DFT results

| Compound | System | Theory | Remark | Result |
|---|---|---|---|---|
| amorphous SiO₂ surface bearing 4.1 OH groups per nm² | reaction [CHO2]* + Ru(tmm)(CO)3 → [CHO2]Ru(tmm)(CO)2* + CO (Ru(tmm)(CO)3 = tricarbonyl(trimethylenemethane)ruthenium) at a full inhibitor layer of HCOOH (bound by HCOOH + OH* → CHO2* + H2O; 4.1 per nm²), less one molecule per cell,, cell footprint 1.45 nm² | r2SCAN+rVV10 | an unconfirmed saddle; one patch of a glass that a learned potential made; the slab has a lower form | reacting Ru-O distance at the transition state 2.66 Å; reacting Ru-C distance at the transition state 2.68 Å |
| defect of charge +2 consisting of holes self-trapped as a peroxide in a loosely packed amorphous InGaZnO₄ network of density 5.53 g/cm³ | on atoms within a few Å of an O site at the VBM, initially bonded to Ga (1.83 Å), Zn (1.90 Å) and Zn (1.91 Å) | DD-PBE0 | a learned potential made the glass; not checked against measurements, and a related check on crystals missed; a single hole may be bound too weakly; one site in one model | effective Hubbard correlation energy U of the defect -0.42 eV |
| fluorine-passivated Si(111) surface with one F per outermost Si atom | Hf atom (in Cl3Hf; bonded to 3 Cl, and to 2 F of the surface) of reacted HfCl4 (split into Cl3FHf (with F from the slab, on F) and Cl (on Si)), adsorbed at an areal density of 0.87/nm² | r2SCAN+rVV10 | an idealized termination; other products may be lower | min. Hf-Cl bond distance 2.30 Å; maximum Hf–Cl bond length 2.31 Å; distance from Hf to the nearest surface F atom 1.93 Å; length of the longest bond from hafnium to surface fluorine 2.49 Å; vertical distance above the highest heavy atom of the adsorbate-free surface 1.9 Å |
| clean (001) face of TiSi₂ in the C54 structure | N atom (bonded to H and 2 C, and to Ti of the surface) of intact adsorbed HNMe2, adsorbed at an areal density of 0.64/nm² | r2SCAN ΔSCF on r2SCAN+rVV10 geometries | not checked against measurements; the thin slab distorts; the surface is metastable, as it has a lower form | core-level N 1s binding-energy shift (relative to N bonded to H and 2 C in gaseous HNMe2, after adding the adsorbate-free surface's work function) -0.44 eV; initial-state part of the N 1s shift (relative to N bonded to H and 2 C in gaseous HNMe2, after adding the adsorbate-free surface's work function) 2.12 eV; final-state (screening) part of the N 1s shift (relative to N bonded to H and 2 C in gaseous HNMe2, after adding the adsorbate-free surface's work function) -2.56 eV |
| polar orthorhombic ZrO₂ doped with 12.5% Ce (cation-site basis), dopant-ordered by filling adjacent cation planes perpendicular to the Pca2_1 c axis in turn | homogeneous switching via polar/spacer layer exchange, stress-free Zr₂₈Ce₄O₆₄ cell | r2SCAN+rVV10 | this method missed its lab check; real films switch at far lower fields | ideal coercive field from the steepest point of the switching energy profile, forward 5.2 MV/cm; Ec (intrinsic, max. path slope, backward) 5.2 MV/cm |
| gaseous GePhCl3 | name: trichloro(phenyl)germane | binary-encounter-Bethe (BEB) theory on Hartree-Fock orbitals with an ωB97M-V threshold | not checked against measurements | total electron ionization cross section at 70 eV 23.2 Å²; total electron ionization cross section at 100 eV 22.5 Å²; total electron ionization cross section at 200 eV 17.7 Å²; total electron ionization cross section at 500 eV 10.2 Å²; total electron ionization cross section at 1000 eV 6.18 Å² |
| the gas-phase addition RuO4 + CH3OH → RuO3(CH3O)(OH) | - | ωB97X-D3(BJ) | a species has a lower, rearranged form | interatomic distance of the former H–O bond in the product 3.27 Å; Mayer bond order of the broken H-O bond in the product 0.00; new Ru–O bond length in the product 1.91 Å; Mayer bond order (MBO) of the newly formed Ru–O bond in the product 0.92; new H–O bond length in the product 0.97 Å; Mayer bond order (MBO) of the newly formed H–O bond in the product 0.94 |
| free-standing (010) slab of antipolar orthorhombic (Pbca) HfO₂ with 8 cation layers | indexing cell: 10.0 × 5.2 × 5.0 Å, adsorbates: none | r2SCAN+rVV10 | not checked against measurements | cation sublattice layer spacing L1–L2 (L1 at the surface, both faces averaged) 2.499 Å; cation sublattice layer spacing L2–L3 (L1 at the surface, both faces averaged) 2.622 Å; cation sublattice layer spacing L3–L4 (L1 at the surface, both faces averaged) 2.612 Å; cation sublattice layer spacing L4–L5 (L1 at the surface, both faces averaged) 2.608 Å |